Calculations on orthorhombic TiHf₂O₆ (space group No. 60) (element: O) with r²SCAN, initial state alone yield a mean initial-state estimate of the O 1s binding energy of 526.21 eV and a range of the initial-state estimates of O 1s over the sites of 0.14 eV.